Calculated properties

Calculations on an ordered monolayer of the aminosilane C12H29NSi (O-H* + R-SiMe2(NMe2) → O-SiMe2R* + HNMe2, R = octyl) on hydroxylated rutile SnO2(110), with 4.7 terminal OH and 4.7 bridging OH per nm² with rev-vdW-DF2 (remark: this kind of calculation missed its lab check; sensitive to the slab's thickness) yield a packing density with the lower energy per molecule (2.33 vs. 3.11) of 2.33 molecules/nm².
Calculations on an ordered monolayer of the amine C12H27N (R-NH2 → RNH2*, R = dodecyl) on bare tetragonal SrTiO3(001), SrO-ended with rev-vdW-DF2 (remark: this kind of calculation missed its lab check) yield a packing density with the lower energy per molecule (3.3 vs. 4.95) of 4.95 molecules/nm².